First-principles data

crystal & symmetry & functional & remark & K/μ & longitudinal wave velocity [km s⁻¹] & speed of sound (transverse waves) [km s⁻¹] & mean sound speed [km s⁻¹] & Debye temperature (Θ$_D$) [K] & glass limit of κ$_{lat}$ [W/m·K] \\
\hline
fergusonite LuNbO4 & C2/c & r2SCAN meta-GGA & - & 2.50 & 5.67 & 2.89 & 3.24 & 423 & 1.2 \\
TlAgTe & Pnma & r²SCAN+rVV10 & - & 3.73 & 2.61 & 1.16 & 1.31 & 129 & 0.30 \\
AuSb & #225 & r2SCAN meta-GGA & metallic, and in good metals electrons carry most of the heat & 3.98 & 3.31 & 1.44 & 1.62 & 169 & 0.42 \\
La$_2$ScGaO$_6$ & #14 & r2SCAN meta-GGA & - & 2.05 & 6.67 & 3.63 & 4.05 & 518 & 1.4 \\
Ti4CoZn & P4/mmm & r2SCAN meta-GGA & metallic, and in good metals electrons carry most of the heat & 1.90 & 6.22 & 3.46 & 3.85 & 462 & 1.2 \\
CsAlF$_4$·2H$_2$O & #15 & r2SCAN meta-GGA & - & 2.58 & 3.93 & 1.99 & 2.23 & 292 & 0.85 \\
FeRh$_2$Se$_4$ & #12 & r2SCAN meta-GGA & - & 2.16 & 4.24 & 2.27 & 2.53 & 282 & 0.68 \\
LaMg$_{15}$ & #187 & r2SCAN meta-GGA & metallic, and in good metals electrons carry most of the heat & 3.00 & 4.94 & 2.37 & 2.67 & 275 & 0.65 \\
cubic double perovskite Sr$_2$MgMoO$_6$ & - & r2SCAN meta-GGA & - & 1.58 & 7.09 & 4.15 & 4.60 & 594 & 1.6 \\
Ca$_2$Fe$_2$O$_7$ & #74 & r²SCAN+U & - & 1.65 & 8.01 & 4.64 & 5.15 & 688 & 1.9 \\
C$_{12}$H$_{18}$BBrN$_3$P & #2 & r²SCAN+rVV10 & - & 2.79 & 2.96 & 1.46 & 1.64 & 226 & 0.70 \\
brownmillerite-type Sr$_2$MnGaO$_5$ & - & r²SCAN+U & - & 2.03 & 6.30 & 3.44 & 3.83 & 481 & 1.3 \\